{"formula": "hexagonal GaN", "case": "Li-In pair (Li_Ga–In_Ga), charge -1, spin 1/2, about Cs symmetry, nucleus: Ga with 4 N at 1.93 to 1.97 Å, 1.94 Å from the atom with the most spin", "xc": "DD-PBE0 on HSE06 geometries", "⁶⁹Ga quadrupole coupling constant [MHz]": 15.5, "∫(ρ↑ − ρ↓) dV over the atom's Voronoi cell [electrons]": -0.007}
{"formula": "beta-Ga2O3", "sg": "C2/m", "case": "S on O's site, charge +1, spin 1/2, on the O site with 3 Ga at a mean 1.91 Å, about C1 symmetry, nucleus: Ga with 3 O at 1.80 to 1.83 Å and 1 S at 2.22 Å, 2.22 Å from the atom with the most spin", "xc": "r2SCAN on HSE06 geometries", "remark": "this charge is never the stable one", "⁶⁹Ga quadrupole coupling constant [MHz]": 28.1, "∫(ρ↑ − ρ↓) dV over the atom's Voronoi cell [electrons]": -0.002}